At the r2SCAN+rVV10 level, NaSm2US6 (R3) shows a mean electron effective mass of 14.00 electron masses.
At the r2SCAN+rVV10 level, (NH4)2ReI6 (#128) shows a hole mass (in the ab plane) of 2.7 m_e and a hole mass (along c) of 23 m_e.